Compound	Space group	Case	Functional	Remark	Surface energy [J/m²]
lanthanum tin oxide La2SnO5	Pbam, no. 55	(100) facet, 9.8 Å thick film	PBEsol	-	0.79
intermetallic Mn2AgAl3	P4/mmm, no. 123	(101) facet, 10.7 Å thick film	PET-OMat-S (machine-learned potential)	-	1.54
intermetallic Pd7Al3	C2/m, no. 12	(110) facet, 11.6 Å thick film	r²SCAN+D3(BJ)	doubtful: it includes the strain energy of another functional's geometry	2.20
intermetallic Au2Ag3	C2/m, no. 12	(001) facet, 9.1 Å thick film	PBEsol	-	1.25